DFT results

Compound & Space group & lab value & Method & Remark & Formation energy from the elements [eV atom⁻¹] \\
\hline
ordered PbS$_{0.4}$Se$_{0.6}$ & R3m & - & GGA-PBEsol & - & -0.33 \\
ordered SrS$_{0.5}$Se$_{0.5}$ & R$\bar{3}$m & - & r²SCAN & - & -2.42 \\
Ta3NbMo3Pt & Pmmm & - & r²SCAN & - & -0.31 \\
Lu$_{2}$NS & R3m & - & r²SCAN & - & -2.03 \\
NbW$_{4}$RuC$_{6}$ & P$\bar{6}$m2 & - & AM05 & - & -0.07 \\
BeZn$_{3}$Se$_{4}$ & R3m & - & HSE & - & -0.85 \\
Zr$_{2}$AgGa & P4/mmm & - & RPA@r²SCAN & - & -0.33 \\
TlAlS2 & C2/c & - & DFT-LDA & doubtful: it relaxed to a cell whose proportions differ from the given one's by over 8% & -0.96 \\
ordered Ta$_{0.5}$Nb$_{0.5}$N & Pmm2 & - & PET-MAD-S 1.6 (machine-learned potential) & - & -1.37 \\
FeCuB$_{2}$ & Imm2 & - & MACE-MPA-0 (machine-learned potential) & - & 0.16 \\
CaYPd$_{6}$Au$_{4}$ & Immm & - & GGA-PBEsol & - & -0.48 \\
TiAuZn$_{2}$ & P4/mmm & - & BLYP & - & -0.29 \\
ordered LaRuSi$_{0.25}$Ge$_{0.75}$ & I4mm & - & r²SCAN & - & -0.77 \\
CuGeAs$_{2}$ & I$\bar{4}$2d & - & r²SCAN & - & -0.03 \\
KSr$_{2}$NSe & P4/mmm & - & DFT-LDA & - & -1.16 \\
ordered Ga$_{0.75}$Al$_{0.25}$P$_{0.25}$Sb$_{0.75}$ & Amm2 & - & rSCAN & doubtful: it includes the strain energy of another functional's geometry & -0.25 \\
KH2N & P21/m & formation enthalpy = -28.25 kcal/mol, or -0.3063 eV/atom (298 K) & PBEsol+D3(BJ) & doubtful: it includes the strain energy of another functional's geometry & -0.48 \\
LuAuO$_{2}$ & P6$_{3}$/mmc & - & HSE & - & -2.30 \\
LaGaSi2 & P-3m1 & - & HSE & - & -0.51 \\
WTi3Si4 & Pmm2 & - & PET-OMat-S (machine-learned potential) & - & -0.39 \\
W$_{2}$Ru$_{3}$Ir$_{3}$ & P$\bar{6}$m2 & - & DFT-LDA & - & -0.29 \\
ordered Cd$_{0.4}$Zn$_{0.6}$Se$_{0.6}$Te$_{0.4}$ & R3m & - & vdW-DF3-opt2 & doubtful: it includes the strain energy of another functional's geometry & -0.49 \\
Ir$_{7}$Cu & Fm$\bar{3}$m & - & PET-OMat-S (machine-learned potential) & - & 0.08 \\
SrAg$_{2}$Zn & R3m & - & r²SCAN & - & -0.19 \\